{"compound": "Fe₃Ta", "space_group": "Pm3̄m", "method": "r2SCAN+SOC", "magnetization M [Bohr magnetons per atom]": 1.21}
{"compound": "Ti₂Br₅F", "space_group": "Amm2", "method": "rVV10", "near-Fermi-level density of states (DOS, window half-width ≈ 0.2 eV) [states/eV per atom]": 0.699, "Voigt–Reuss–Hill shear modulus [GPa]": 8.81, "VRH Young's modulus [GPa]": 22.43, "isotropic Poisson ratio (VRH)": 0.273}
{"compound": "AlPt₆Co", "space_group": "P4/mmm", "method": "PET-OMat-S (machine-learned potential)", "K0 [GPa]": 214}
{"compound": "MgScRhPt", "space_group": "P42/mmc", "method": "HSE06", "near-Fermi-level density of states (DOS, window half-width ≈ 0.4 eV) [states/eV per atom]": 0.232}